Calculated properties

## orthorhombic CaLaCr2O6 (Pmn21)
r²SCAN+U results
atomic volume: 11.2 Å³ per atom

## Zn2GeS4 (I-4)
r²SCAN+rVV10 results
atomic volume: 20.3 Å³ per atom

## Ba2Rh12Sb7 (P-6)
r²SCAN results
ρ: 9.82 g/cm3
signed distance to the hull of all other phases (positive above): 27 meV atom⁻¹
E_coh: 4.69 eV per atom
DOS at E_F: 0.72 per eV per atom

## orthorhombic germanium(IV) oxide (Fdd2), wavelength: 160, thickness: 2000, diameter: 50, bias: 3, gap: HSE06, bands: semilocal
HSE06, with r²SCAN's spin-orbit correction results
calculated photodiode band gap: 5.46 eV

## tetragonal CuAlSiSe4 (I-4), temperature: 300
HSE results
lattice thermal conductivity along the most conductive direction at 300 K from the Boltzmann transport equation with HSE06: 6.16 W/(m K)
Tr(κ_L)/3 of the isotope-pure crystal at 300 K from the phonon Boltzmann equation with HSE06: 5.19 W/(m K)
relative contribution of four-phonon processes to the scattering of heat-carrying modes at 300 K, from the Boltzmann transport equation with HSE06: 8.8 %
MFP below which phonons contribute 50% of κ_lat at 300 K (HSE06, BTE): 119.6 nm
phonon thermal conductivity along a at 300 K from the BTE with HSE06 force constants: 4.60 W/(m K)
BTE-calculated LTC along the b axis at 300 K using HSE06: 4.60 W/(m K)

## tetragonal SrRh2Ge2 (I4/mmm), (103) surface plane
r²SCAN results
vacuum work function: 3.77 eV

## orthorhombic ZnAlF5·2H2O (Imma)
r²SCAN+D4 results
formation enthalpy: -2.30 eV per atom

## hexagonal SmMn6Sn6 (P6/mmm), (11-22) surface plane
r²SCAN results
vacuum work function: 4.02 eV

## cation-ordered orthorhombic zinc titanium nitride
r²SCAN, of the electrons alone, at long wavelengths results
double refraction: 0.092
refractive index (RI): 2.691

## rhombohedral BiSb3Te6 (R3m)
r²SCAN+rVV10 results
phonon mean free path at which the normalized cumulative κ_L reaches 0.5 (BTE with r2SCAN, T = 300 K): 15.1 nm
isotropic average of the lattice thermal conductivity tensor at 300 K without isotopic disorder (phonon Boltzmann equation, r2SCAN meta-GGA): 1.26 W/(m K)
relative weight of four-phonon processes in the scattering of heat-conducting phonons at 300 K (r2SCAN Boltzmann transport): 8.0 %

## Rh2O3 (R-3c), temperature: 300, mass of: Rh, mass: 27.0
Boltzmann equation in the hybrid HSE06, with Rh's mass set to 27 results
average lattice thermal conductivity at 300 K from the Boltzmann transport equation (HSE06, mass of one element changed): 115.08 W/(m K)
largest principal value of the HSE06 BTE lattice thermal conductivity tensor at 300 K after mass substitution on one element: 132.14 W/(m K)
phonon thermal conductivity κ_ph in the lowest-κ direction at 300 K, from the Boltzmann equation with the HSE06 hybrid functional and a modified mass for one element: 106.55 W/(m K)
phonon thermal conductivity anisotropy (highest/lowest direction) at 300 K from the Boltzmann equation in HSE06, with mass substitution on one element: 1.24
isotopically pure κ_lat at 300 K (orientational average, phonon BTE, HSE06, mass substitution on one element): 115.72 W/(m K)
mean frequency-normalised phonon broadening at 300 K from HSE06 Boltzmann transport with one element's atomic mass artificially changed: 0.19 %

## Li2BaPbO4 (I-42m)
r²SCAN results
formation enthalpy: -1.90 eV per atom

## rhombohedral BiMg2FeO6 (R3)
r²SCAN+U results
compression modulus: 160 GPa

## cubic Zr3Al3N (Fd-3m)
r²SCAN results
formation enthalpy: -0.94 eV per atom

## tetragonal Cu4Al7 (I4/mmm)
Meep, on r²SCAN results
wire-grid PER at 193 nm: 7.5 dB
transmittance of the wire-grid polariser at a wavelength of 193 nm: 27 %

## monoclinic Hf2CuGa3 (Cm), (001) surface plane
r²SCAN results
surface energy σ: 1.66 J m⁻²